{"compound": "α-cristobalite SiO2(101) at a surface fluorine density of 4.9 nm⁻²", "system": "ligand transfer F* + SnCl2 → Cl* + SnFCl, which hands Cl to a top Si atom (originally bonded to 3 O and 1 F), surface unit cell of 1.63 nm²", "method": "HSE06-D3(BJ)//r2SCAN+rVV10", "remark": "not checked against measurements", "adsorption energy before reaction (negative if bound) [eV]": -0.59, "reaction energy (from the separated reactants to the separated products) [eV]": 0.76, "reaction energy (from the separated reactants to the adsorbed products, before desorption) [eV]": 0.17, "desorption energy of the gaseous product [eV]": 0.58}